the TS geometry for migration of atomic nitrogen into the NbSi2(10-12) surface terminated by Si (the weakest-bound atom of a 9.8 N atoms/nm² adlayer (10 per cell), others kept on the surface, between its most stable site within 2.15 Å below the surface and that 2.15–4.3 Å deep) was studied in rev-vdW-DF2 (remark: the layer reconstructs the surface, and other reconstructions may be lower), where its vibrational frequency of N in the fixed host (lower of two modes across the path) equals 470 cm⁻¹ and its vibrational frequency of N in the fixed host (higher of two modes across the path) equals 649 cm⁻¹.
Within TASK, F-decorated O vacancy near the interface of amorphous Al2O3 on amorphous SiO2 (a-SiO2 side of interface 1, d = 0.5 Å) (remark: one site in one model; shallow levels aren't counted; includes a wider rearrangement of the stack) is found to have a stable charge with the Fermi level at the VBM of amorphous Al2O3 of 1 e and a stable charge with the Fermi level at the CBM of amorphous Al2O3 of -1 e.
Within r2SCAN+rVV10, 2H-MoTe2 (space group P63/mmc) with Br replacing 2.08% of the Te atoms (5.4×10²⁰ cm⁻³) (bulk layered crystal, periodic array of neutral dopants, at the undoped r2SCAN+rVV10 lattice, site symmetry m) (remark: not checked against measurements; another form is close in energy, and other methods may prefer it) is found to have a mean nearest-neighbor distance of Br of 2.657 Å, a shortest nearest-neighbor distance of Br of 2.626 Å, a longest nearest-neighbor distance of Br of 2.672 Å, a displacement of Br from the lattice site of 0.16 Å, a magnetic moment per dopant of 0.99 μB and a mean nearest-neighbor distance of the replaced atom in the undoped host of 2.722 Å.
Within HSE06, Mg on Si's site next to P on Si's site in 4H-SiC (space group P63mc) (4H polytype, charge +1, spin 1, on the quasi-cubic site of Si and the quasi-cubic site of Si, about C1 symmetry, nucleus: P with 4 C at 1.75 to 1.83 Å, part of the defect, 3.79 Å from the atom with the most spin) (remark: the isotropic part lacks core polarization) is found to have a principal ³¹P hyperfine value (smallest in size) of -2.93 MHz, a principal ³¹P hyperfine value (middle in size) of -4.09 MHz and a principal ³¹P hyperfine value (largest in size) of -4.24 MHz.